Simulation summary

When Ti3Rh3Si2P (P-6) is calculated with r2SCAN+rVV10, the calculated band gap is 0.00 eV.
We ran HSE06 on CeMgSbN (No. 129) and found that its calculated band gap is 0.77 eV.